DFT results

Compound; Space group; Case; Theory; Remark; Result
CuV₂F₁₂; -; O_F (site 6 of 6) in a sheet, x_O = 2.08%; LDA+U; -; "net spin moment of the cell 5 μB; largest spin moment on one atom 1.013 μB"
CoPdNi₂; I4̄m2; neutral Oᵢ, 32 atoms/cell; AM05; doubtful; net spin moment of the cell 27.44 μB
monoclinic aluminium niobate; C2/m; Cd_Al, sublattice concentration 1/6; r2SCAN meta-GGA; -; "net spin moment of the cell 1 μB; largest spin moment on one atom 0.375 μB"
Ba₃Hf₂O₇; I4/mmm; Y_Ba (9-fold site), sublattice concentration 1/6; SOGGA11; -; "net spin moment of the cell 1 μB; largest spin moment on one atom 0.219 μB"
CaPS₃; -; neutral S_P in a sheet, 40 atoms/cell; DFT (PBEsol); -; "net spin moment of the cell 1 μB; largest spin moment on one atom 0.146 μB"
Sc₂In₃Ga₃N₈; Cm; neutral V_N (site 6 of 8), 32 atoms/cell; HISS; doubtful; "net spin moment of the cell 0.500 μB; largest spin moment on one atom 0.024 μB"
Nb₆Mn₃O₁₁; P3̄m1; neutral Nbᵢ, 40 atoms/cell; r2SCAN meta-GGA; "not the ground state; doubtful: the moment doesn't fit the electron count, so bands are partly filled on this k-mesh"; "net spin moment of the cell 28.62 μB; largest spin moment on one atom 4.342 μB"
BaSc₂Ni₉; R3̄m; Lu_Sc, x_Lu = 25%; r2SCAN meta-GGA; doubtful; net spin moment of the cell 4.277 μB
AgCu₂BiF₈; I422; neutral Agᵢ, 24 atoms/cell; r²SCAN+D3(BJ); -; "net spin moment of the cell 3 μB; largest spin moment on one atom 0.605 μB"
Sr2InTaO6; C2/m; neutral Sr vacancy, 30-atom cell; DFT (PBEsol); -; "net spin moment of the cell 2 μB; largest spin moment on one atom 0.196 μB"
NaZnP; P6₃/mmc; Ga_Zn, sublattice concentration 1/8; r²SCAN+D4; doubtful: the moment doesn't fit the electron count, so bands are partly filled on this k-mesh; "net spin moment of the cell 0.630 μB; largest spin moment on one atom 0.095 μB"
Ba2CuF6; Cmce; neutral Cu vacancy, 36-atom cell; r²SCAN+rVV10; doubtful: the moment doesn't fit the electron count, so bands are partly filled on this k-mesh; "net spin moment of the cell 3.283 μB; largest spin moment on one atom 1.078 μB"